{"formula": "CaNi2Fe(PO4)3", "sg": "Imma", "xc": "r²SCAN+U", "rms displacement along one axis at 0 K (Ca) [Å]": 0.057, "rms displacement along one axis at 0 K (Ni) [Å]": 0.039, "rms displacement along one axis at 0 K (Fe) [Å]": 0.038, "rms displacement along one axis at 0 K (P) [Å]": 0.039, "rms displacement along one axis at 0 K (O) [Å]": 0.055}
{"formula": "Ca1 Ni1 O4 Pt1", "sg": "Imma", "xc": "r²SCAN+U and HSE06", "electronic permittivity": 4.44, "ionic permittivity": 4.26, "refractive index": 2.11, "birefringence": 0.349, "reflectance below the gap": 0.127, "electronic polarisability [Å³ per formula unit]": 11.1}
{"formula": "In2Se3", "sg": "I41md", "experimental value": "In2Se3 (phase not stated): cohesive energy 3.05 eV per atom (heats of formation), density 5.67 g/cm³ (300 K)", "xc": "r²SCAN+rVV10", "energy above hull [meV/atom]": 46, "cohesive energy [eV/atom]": 3.31, "density [g/cm³]": 4.67}
{"formula": "Cd2GeP4", "sg": "Pnma", "xc": "r²SCAN + SOC", "remark": "The undoped crystal's own electrons and holes change the coefficient by 10 μV/K or more up to 10¹⁸ per cm³ at 900 K, and the second set's often at heavier doping and lower temperature too. Those values hang on the gap, and on giving electrons and holes the same relaxation time. r2SCAN usually makes a gap too narrow. HSE06 gives these bands a gap of 1.26 eV", "undoped Seebeck coefficient (600 K) [μV/K]": -168, "undoped Seebeck coefficient (900 K) [μV/K]": -87}
{"formula": "CdMoTeO6", "sg": "P-421m", "case": "holes", "xc": "r²SCAN + SOC", "Seebeck coefficient at 600 K (doping 1e+18 per cm³) [μV/K]": 821, "Seebeck coefficient at 600 K (doping 1e+19 per cm³) [μV/K]": 623, "Seebeck coefficient at 600 K (doping 1e+20 per cm³) [μV/K]": 424, "Seebeck coefficient at 600 K (doping 1e+21 per cm³) [μV/K]": 224}
{"formula": "Ba2SrF6", "sg": "Immm", "case": "at 300 K", "xc": "r²SCAN", "lattice thermal conductivity [W/(m K)]": 4.8, "isotopically pure lattice thermal conductivity [W/(m K)]": 4.8, "lattice thermal conductivity in 100 nm grains [W/(m K)]": 3.2, "lattice thermal diffusivity [mm²/s]": 2.3, "isochoric heat capacity [MJ/(m³ K)]": 2.06, "heat capacity weighted anharmonic linewidth percent of frequency": 3.1}
{"formula": "P3 Rb2", "sg": "Fmmm", "xc": "r²SCAN + SOC", "remark": "The undoped crystal's own electrons and holes change the coefficient by 10 μV/K or more up to 10¹⁸ per cm³ at 900 K, and the second set's often at heavier doping and lower temperature too. Those values hang on the gap, and on giving electrons and holes the same relaxation time. r2SCAN usually makes a gap too narrow. HSE06 gives these bands a gap of 1.35 eV", "undoped Seebeck coefficient (a, 600 K) [μV/K]": 81, "undoped Seebeck coefficient (a, 900 K) [μV/K]": 21, "undoped Seebeck coefficient (b, 600 K) [μV/K]": 335, "undoped Seebeck coefficient (b, 900 K) [μV/K]": 267, "undoped Seebeck coefficient (c, 600 K) [μV/K]": -653, "undoped Seebeck coefficient (c, 900 K) [μV/K]": -462}
{"formula": "Mn1 Na6 Se4", "sg": "P63mc", "case": "at 300 K", "xc": "r²SCAN+rVV10", "median free path (heat carriers) [nm]": 16, "median speed (heat carriers) [km/s]": 1.8, "median lifetime (heat carriers) [ps]": 8.7}